deposition of solid Ru from gaseous Ru(CH2CHCHCH2)(CO)3 and O2 by Ru(CH2CHCHCH2)(CO)3 + 4 O2 → Ru + 4 CO2 + 3 CO + 3 H2, with all other species gaseous
functional: ωB97M-V with measured sublimation enthalpies
remark: this method missed its lab check
enthalpy of reaction at 298 K: -15.71 eV